R-Nb2O5 (C2/m), +0.75% biaxial strain in the (100) plane; r²SCAN+rVV10; hole effective mass m<sub>h</sub>* harmonically averaged over directions: 1.921 m₀; strain energy: 1.186 meV atom⁻¹; average in-plane stress (tensile positive): 1.757 GPa